Calculated properties

r²SCAN with HSE06 band edges gives Sm on Cu's site in kiddcreekite Cu6SnWS8 (remark: further charges may be stable) a zero phonon line (hole capture at charge +1) of 0.95 eV, a relaxation energy (hole capture at charge +1) of 0.75 eV, a mean phonon energy (hole capture at charge +1) of 14 meV, a lower bound on the Huang Rhys factor (hole capture at charge +1) of 54.3 and a classical barrier to nonradiative capture (hole capture at charge +1) of 0.01 eV.

DD-RSH-CAM predicts that the point defect N_i in 2H-MoS2 (#194) has a zero phonon line (hole capture at charge -1) of 0.75 eV, a relaxation energy (hole capture at charge -1) of 0.09 eV, a mean phonon energy (hole capture at charge -1) of 34 meV, a lower bound on the Huang Rhys factor (hole capture at charge -1) of 2.6, a classical barrier to nonradiative capture (hole capture at charge -1) of 1.24 eV and an emission peak if radiative (hole capture at charge -1) of 0.66 eV.

r²SCAN+rVV10 with HSE06 band edges gives the point defect Ru_W in 2H-Se2W a zero phonon line (electron capture at charge +1) of 0.93 eV, a relaxation energy (electron capture at charge +1) of 0.15 eV, a mean phonon energy (electron capture at charge +1) of 18 meV, a lower bound on the Huang Rhys factor (electron capture at charge +1) of 8.3, a classical barrier to nonradiative capture (electron capture at charge +1) of 1.06 eV and an emission peak if radiative (electron capture at charge +1) of 0.79 eV.

r²SCAN with HSE06 band edges gives P vacancy in beta-RuP4 (P-1) (site 2i at 0.27 0.43 0.45) (remark: further charges may be stable) a zero phonon line (hole capture at charge -1) of 1.12 eV, a relaxation energy (hole capture at charge -1) of 0.12 eV, a mean phonon energy (hole capture at charge -1) of 31 meV, a lower bound on the Huang Rhys factor (hole capture at charge -1) of 3.7, a classical barrier to nonradiative capture (hole capture at charge -1) of 2.18 eV and an emission peak if radiative (hole capture at charge -1) of 1.00 eV.

r²SCAN+rVV10 with HSE06 band edges gives the point defect Se_i in Ca2Se3Sr (#164) a zero phonon line (electron capture at charge +1) of 2.61 eV, a relaxation energy (electron capture at charge +1) of 0.47 eV, a mean phonon energy (electron capture at charge +1) of 21 meV, a lower bound on the Huang Rhys factor (electron capture at charge +1) of 22.1, a classical barrier to nonradiative capture (electron capture at charge +1) of 2.44 eV and an emission peak if radiative (electron capture at charge +1) of 2.14 eV.

r²SCAN with HSE06 band edges predicts that Mg on Pr's site in Pr5Si2O8(SeO3)3F (P-1) (site 2i at 0.31 0.92 0.14) has a zero phonon line (electron capture at charge 0) of 4.19 eV, a relaxation energy (electron capture at charge 0) of 1.33 eV, a mean phonon energy (electron capture at charge 0) of 62 meV, a classical barrier to nonradiative capture (electron capture at charge 0) of 1.53 eV, an emission peak if radiative (electron capture at charge 0) of 2.86 eV and an emission width at 300 K (electron capture at charge 0) of 0.74 eV.

r²SCAN with HSE06 band edges gives Si vacancy in Cu2MgSiSeS3 (Cm) (remark: further charges may be stable) a zero phonon line (hole capture at charge -2) of 1.55 eV, a relaxation energy (hole capture at charge -2) of 0.11 eV, an emission peak if radiative (hole capture at charge -2) of 1.45 eV and an emission width at 300 K (hole capture at charge -2) of 0.17 eV.

r²SCAN with HSE06 band edges predicts that the point defect S_F in F4La2S2Sr (#139) has a zero phonon line (electron capture at charge 0) of 1.48 eV, a relaxation energy (electron capture at charge 0) of 1.05 eV, a mean phonon energy (electron capture at charge 0) of 31 meV, a lower bound on the Huang Rhys factor (electron capture at charge 0) of 34.1 and a classical barrier to nonradiative capture (electron capture at charge 0) of 0.05 eV.

r²SCAN with HSE06 band edges predicts that Ni on Cu's site in Cu2CdSiS4 (Pmn21) has a zero phonon line (electron capture at charge +1) of 1.51 eV, a relaxation energy (electron capture at charge +1) of 0.16 eV, a mean phonon energy (electron capture at charge +1) of 40 meV, a lower bound on the Huang Rhys factor (electron capture at charge +1) of 4.0, a classical barrier to nonradiative capture (electron capture at charge +1) of 2.82 eV and an emission peak if radiative (electron capture at charge +1) of 1.35 eV.

r²SCAN with HSE06 band edges predicts that the point defect Ce_Sn in MgO3Sn2 (#62) (crystallographic site 4c, frac. coords. [0.36, 0.25, 0.83]) has a zero phonon line (hole capture at charge -1) of 1.34 eV, a relaxation energy (hole capture at charge -1) of 0.14 eV, an emission peak if radiative (hole capture at charge -1) of 1.20 eV and an emission width at 300 K (hole capture at charge -1) of 0.20 eV.

r²SCAN with HSE06 band edges gives Sn on In's site in Cu2InAlSe4 (I-4) a zero phonon line (hole capture at charge 0) of 1.08 eV, a relaxation energy (hole capture at charge 0) of 0.27 eV, a mean phonon energy (hole capture at charge 0) of 21 meV, a lower bound on the Huang Rhys factor (hole capture at charge 0) of 13.0, a classical barrier to nonradiative capture (hole capture at charge 0) of 0.59 eV and an emission peak if radiative (hole capture at charge 0) of 0.80 eV.

r²SCAN with HSE06 band edges gives a native vanadium interstitial in scheelite-type O4VY a zero phonon line (electron capture at charge +3) of 2.22 eV, a relaxation energy (electron capture at charge +3) of 0.57 eV, a mean phonon energy (electron capture at charge +3) of 69 meV, a lower bound on the Huang Rhys factor (electron capture at charge +3) of 8.2, a classical barrier to nonradiative capture (electron capture at charge +3) of 1.19 eV and an emission peak if radiative (electron capture at charge +3) of 1.65 eV.

r²SCAN+rVV10 with HSE06 band edges predicts that the point defect N_Se in Na3Se4Si (#14) (reduced coordinates (0.48, 0.15, 0.22), position 4e) has a zero phonon line (electron capture at charge 0) of 1.40 eV, a relaxation energy (electron capture at charge 0) of 0.80 eV, a mean phonon energy (electron capture at charge 0) of 45 meV, a lower bound on the Huang Rhys factor (electron capture at charge 0) of 17.6, a classical barrier to nonradiative capture (electron capture at charge 0) of 0.11 eV and an emission peak if radiative (electron capture at charge 0) of 0.60 eV.

r²SCAN with HSE06 band edges predicts that the point defect Ti_Pb in pre-perovskite O3PbTi (remark: further charges may be stable) has a zero phonon line (hole capture at charge +1) of 2.87 eV, a relaxation energy (hole capture at charge +1) of 0.94 eV, a mean phonon energy (hole capture at charge +1) of 76 meV, a lower bound on the Huang Rhys factor (hole capture at charge +1) of 12.3, a classical barrier to nonradiative capture (hole capture at charge +1) of 1.00 eV and an emission peak if radiative (hole capture at charge +1) of 1.94 eV.

r²SCAN with HSE06 band edges gives the point defect Si_i in O25P6Si5 (#148) a zero phonon line (electron capture at charge +1) of 4.19 eV and a relaxation energy (electron capture at charge +1) of 3.29 eV.

r²SCAN+rVV10 with HSE06 band edges predicts that the point defect Cu_i in alpha-O2Pt (#186) (remark: further charges may be stable) has a zero phonon line (hole capture at charge 0) of 2.40 eV, a relaxation energy (hole capture at charge 0) of 0.65 eV, a mean phonon energy (hole capture at charge 0) of 43 meV, a lower bound on the Huang Rhys factor (hole capture at charge 0) of 15.2, a classical barrier to nonradiative capture (hole capture at charge 0) of 1.18 eV and an emission peak if radiative (hole capture at charge 0) of 1.75 eV.

r²SCAN with HSE06 band edges predicts that the point defect H_i in chalcopyrite P2SnZn (#122) has a zero phonon line (electron capture at charge 0) of 0.92 eV, a relaxation energy (electron capture at charge 0) of 0.40 eV, a mean phonon energy (electron capture at charge 0) of 83 meV, a classical barrier to nonradiative capture (electron capture at charge 0) of 0.17 eV, an emission peak if radiative (electron capture at charge 0) of 0.52 eV and an emission width at 300 K (electron capture at charge 0) of 0.44 eV.

r²SCAN+rVV10 with HSE06 band edges gives the point defect H_i in MoO3-II (remark: further charges may be stable) a zero phonon line (hole capture at charge 0) of 2.30 eV, a relaxation energy (hole capture at charge 0) of 0.48 eV, an emission peak if radiative (hole capture at charge 0) of 1.82 eV and an emission width at 300 K (hole capture at charge 0) of 0.49 eV.

r²SCAN with HSE06 band edges predicts that Mg on Al's site in Sr3Al3Ge2SbO14 (P321) (remark: further charges may be stable) has a zero phonon line (electron capture at charge 0) of 3.69 eV, a relaxation energy (electron capture at charge 0) of 1.25 eV, a mean phonon energy (electron capture at charge 0) of 60 meV, a lower bound on the Huang Rhys factor (electron capture at charge 0) of 21.0, a classical barrier to nonradiative capture (electron capture at charge 0) of 1.18 eV and an emission peak if radiative (electron capture at charge 0) of 2.43 eV.

r²SCAN+rVV10 with HSE06 band edges predicts that Fe on Ca's site in SrCaTeSe (R3m) has a zero phonon line (hole capture at charge -1) of 1.74 eV, a relaxation energy (hole capture at charge -1) of 0.33 eV, a mean phonon energy (hole capture at charge -1) of 19 meV, a classical barrier to nonradiative capture (hole capture at charge -1) of 1.50 eV, an emission peak if radiative (hole capture at charge -1) of 1.41 eV and an emission width at 300 K (hole capture at charge -1) of 0.32 eV.

r²SCAN with HSE06 band edges gives vanadium substituting for tantalum in AgS3Ta (#63) a zero phonon line (hole capture at charge -1) of 0.22 eV and a relaxation energy (hole capture at charge -1) of 0.12 eV.

r²SCAN with HSE06 band edges gives Te on Sb's site in MgSb2O4 (P42/mbc) a zero phonon line (hole capture at charge 0) of 2.54 eV, a relaxation energy (hole capture at charge 0) of 0.90 eV, a mean phonon energy (hole capture at charge 0) of 54 meV, a lower bound on the Huang Rhys factor (hole capture at charge 0) of 16.5, a classical barrier to nonradiative capture (hole capture at charge 0) of 0.75 eV and an emission peak if radiative (hole capture at charge 0) of 1.64 eV.

r²SCAN+rVV10 with HSE06 band edges gives F on Se's site in CdZnSe2 (R3m) (site 3a at 0 0 0.62) a zero phonon line (hole capture at charge -1) of 1.14 eV, a relaxation energy (hole capture at charge -1) of 0.47 eV, a mean phonon energy (hole capture at charge -1) of 20 meV, a lower bound on the Huang Rhys factor (hole capture at charge -1) of 23.7, a classical barrier to nonradiative capture (hole capture at charge -1) of 0.23 eV and an emission peak if radiative (hole capture at charge -1) of 0.66 eV.

r²SCAN+rVV10 with HSE06 band edges gives interstitial Ge in β-GeS2 (P21/c) (remark: further charges may be stable) a zero phonon line (hole capture at charge +1) of 1.92 eV, a relaxation energy (hole capture at charge +1) of 0.37 eV, a mean phonon energy (hole capture at charge +1) of 27 meV, a lower bound on the Huang Rhys factor (hole capture at charge +1) of 13.8, a classical barrier to nonradiative capture (hole capture at charge +1) of 1.63 eV and an emission peak if radiative (hole capture at charge +1) of 1.55 eV.